SnSO4 (Pnma) was studied in rev-vdW-DF2, where its calculated band gap equals 3.8 eV. AlInGaSe₂S (Cm) was studied in HSE06@PBE, where its calculated band gap equals 1.9 eV. Within TPSS, the (110) surface of HfZrO4 (I41/a) (3.6 Å film) is found to have a calculated band gap of 3.8 eV. Within MS2, an ultrathin sheet of GaTe is found to have a calculated band gap of 1.7 eV. an Al₂InGa₃Sb₆(010) slab (Cm) (slab thickness = 19.7 Å) was studied in DFT (PBEsol), where its calculated band gap equals 0.5 eV. Within DFT (PBE), a marcasite-type NiAs₂(010) slab (slab thickness = 5.8 Å) is found to have a calculated band gap of 0.0 eV. Experimentally, bulk NiAs2 (β, rammelsbergite, marcasite type, Pnnm) has a band gap of 0.05 eV (ceramic, approximate thermal gap from 400-500 K data, sintered sample, resistivity versus temperature). Within MS2, Mg₅Zn₂Se₇ (Immm) is found to have a calculated band gap of 0.4 eV. The (010) surface of MgCd3S4 (P21/m) (7.6 Å film) was studied in HSE06@PBE, where its calculated band gap equals 1.5 eV. Within r2SCAN+D4, an ultrathin sheet of ordered GaSe₀.₅S₀.₅ (P3m1) (2 ML) is found to have a calculated band gap of 2.2 eV. Pd4SiGe3 (P21/m) was studied in r2SCAN meta-GGA, where its calculated band gap equals 0.0 eV. a TiP-type HfP(112̄0) slab (slab thickness = 5.4 Å) was studied in r2SCAN meta-GGA, where its calculated band gap equals 0.0 eV. The (0001) surface of Ce2O3 (P-3m1) (5.9 Å film) was studied in r2SCAN meta-GGA, where its calculated band gap equals 0.0 eV. When bulk Ce2O3 (P-3m1) is measured, the band gap is 2.4 eV.